Computed values

[HSE] CaAg2SnS4 (I-42m), neutral native calcium interstitial, 32-atom supercell, referenced to the pure elements (remark: doubtful: it includes the strain energy of another functional's geometry): energy of formation = -1.8 eV
[PET-OMat-S (machine-learned potential)] Zr4ZnO2 (P2_1/m), neutral zinc monovacancy, 28-atom supercell, referenced to the pure elements: energy of formation = 1.3 eV
[HSE] BeAl2Te4 (I-4), neutral beryllium monovacancy, 35-atom supercell, referenced to the pure elements (remark: doubtful: it includes the strain energy of another functional's geometry): energy of formation = 2.5 eV
[r2SCAN+D3(BJ)-ATM] Nb3Pd2 (I4/mmm), neutral oxygen in an interstitial position, supercell size: 25 atoms, chemical potential limit: Pd-rich: energy of formation = -3.3 eV
[r2SCAN+SOC] Sc2Ir5B4 (Fmmm), neutral B vacancy, 33-atom cell, from the pure elements (remark: doubtful: it includes the strain energy of another functional's geometry): energy of formation = 1.0 eV
[HSE] Ba3ScHf2O9 (P-3m1), neutral hafnium monovacancy, 30-atom supercell, referenced to the pure elements (remark: doubtful: it includes the strain energy of another functional's geometry): energy of formation = 21.2 eV
[GGA-PBEsol] TiNb2As (P1), neutral Nb-on-As antisite, 32-atom cell, from the pure elements (remark: doubtful: it relaxed to a cell whose proportions differ from the given one's by over 8%): energy of formation = 3.7 eV
[optPBE-vdW] Sr2MnGaO5 (Ima2), neutral Cu interstitial, 36-atom cell, from the pure elements (remark: doubtful: it includes the strain energy of another functional's geometry): energy of formation = 2.7 eV
[r2SCAN+SOC] Sc4Sb3Se (Pmm2), neutral selenium monovacancy, 32-atom supercell, referenced to the pure elements (remark: doubtful: it includes the strain energy of another functional's geometry): energy of formation = 5.0 eV
[r²SCAN] Ru8GeSi7 (P4/mmm), neutral Si vacancy (site 4 of 5), 32-atom cell, from the pure elements: energy of formation = 1.2 eV
[GGA-PBEsol] Pb6S2SeTe3 (C2/m), neutral lead-on-sulfur antisite, 36-atom supercell, referenced to the pure elements (remark: doubtful): energy of formation = 2.2 eV
[r²SCAN] CaGa3Al (I4mm), neutral gallium-on-aluminum antisite, 25-atom supercell, referenced to the pure elements: energy of formation = -0.2 eV